Simulation summary

## rhombohedral Hf2 Mn3 Ta1 (space group No. 166)
HSE03 results
remark: doubtful
volume: 18.4 Å³ per atom

## cubic Hf1 O1 Y3 (space group No. 221)
LDA results
volume: 20.8 Å³ per atom

## trigonal Au2 Ca3 Sb4 Zn2 (space group No. 164)
PBEsol results
volume: 24.9 Å³ per atom

## orthorhombic Ge1 Pd1 Sm1 (space group No. 63)
PET-OMat-S (machine-learned potential) results
volume: 21.0 Å³ per atom

## tetragonal O12 Sr4 Ti1 Zr3 (space group No. 123), at a pressure of 2 GPa
r²SCAN results
volume: 13.6 Å³ per atom

## Zr2Pt6B (space group Fm-3m)
optB88-vdW results
volume: 16.0 Å³ per atom

## orthorhombic Al1 Nb2 Ru5 (space group No. 47)
r²SCAN results
volume: 14.7 Å³ per atom

## hexagonal B1 C1 Fe2 (space group No. 187)
SevenNet-l3i5 (machine-learned potential) results
volume: 8.1 Å³ per atom